MFM capacitor at V = 0 (film: Pca21 Hf0.5Zr0.5O2 (001), both electrodes: Mo (110)), 8 cation planes thick, ordered alloy, bcc Mo strained to fit the film, abrupt single-domain model, polarization counted from cubic fluorite, with La in place of all the outermost cations and 1/2 O removed for each outermost cation at its top interface, at the top electrode by LDA on r2SCAN+rVV10 geometries (remark: the same calculation in r2SCAN+rVV10 missed its lab check; includes any change in the interface's bonding) => switching-induced shift of the electron injection barrier (P away from minus toward the electrode) 0.69 eV
short-circuited RuO2(101)/wz-AlN(0001)/RuO2(101) heterostructure with each electrode terminated by its O plane, 8-cation-layer single-domain film, rutile-type RuO2 coherently strained to it by PBEsol on r2SCAN+rVV10 geometries (remark: the same calculation in r2SCAN+rVV10 missed its lab check; an electrode reconstructed; an interface reacted; includes any change in the interface's bonding) => switching-induced shift of the electron injection barrier (P away from minus toward the electrode) 1.23 eV
shorted capacitor of wurtzite Al0.67Sc0.33N (0001) on Ti-ended TiN(111) and under Al(111), 8 cation planes thick, ordered alloy with zigzag chains of the rarer cation, rock-salt TiN and fcc Al strained to fit the film, abrupt single-domain model, at the top electrode by PBEsol on r2SCAN+rVV10 geometries (remark: the same calculation in r2SCAN+rVV10 missed its lab check; the bottom electrode is strained by up to 5.6%; an electrode reconstructed; includes any change in the interface's bonding) => switching-induced shift of the electron injection barrier (P away from minus toward the electrode) 0.06 eV
polar o-phase (Pca21) Hf0.5Zr0.5O2 (001) layer between two grounded W (001) contacts, single-domain ordered-alloy slab with 8 cation planes, bcc tungsten strained to fit it, atomically abrupt interfaces, polarization measured from the cubic fluorite structure by TASK on r2SCAN+rVV10 geometries (remark: the same calculation in r2SCAN+rVV10 missed its lab check; the electrode is strained by up to 5.2%; includes any change in the interface's bonding) => switching-induced shift of the electron injection barrier (P away from minus toward the electrode) -0.24 eV